Q: What does r²SCAN give for Ta$_5$Ge$_3$ (I4/mcm, no. 140)?
A: The maximum phonon frequency is 293 cm⁻¹, the arithmetic mean of the phonon frequencies is 160 cm⁻¹, the Debye temperature from the mean phonon frequency is 307 K, the largest phonon band gap is 0 cm⁻¹, the ZPE is 29.8 meV atom⁻¹ and the c$_v$ at 298 K is 0.168 J g⁻¹ K⁻¹.

Task: estimate the r²SCAN + SOC result for cobalt phosphoselenide (P2$_1$/c, no. 14) (remark: The undoped crystal's own electrons and holes change the coefficient by 10 μV/K or more up to 10¹⁹ per cm³ at 600 K and up to 10²⁰ at 900 K, and the second set's often at heavier doping and lower temperature too. Those values hang on the gap, and on giving electrons and holes the same relaxation time. r2SCAN usually makes a gap too narrow. HSE06 gives these bands a gap of 0.92 eV).
Answer: σ/τ (no doping, third principal direction, T = 300 K) 0.0070 ×10¹⁸ per Ω m s, σ/τ (no doping, third principal direction, T = 600 K) 0.30 ×10¹⁸ per Ω m s and σ/τ (no doping, third principal direction, T = 900 K) 1.4 ×10¹⁸ per Ω m s

Task: estimate the r²SCAN result for CaCuScTeSe$_2$ (Cmcm, no. 63).
Answer: highest polar LO phonon frequency 271 cm⁻¹

Task: estimate the r²SCAN result for BiCuF$_6$ (R-3, no. 148).
Answer: net spin moment 0.00 μ_B/atom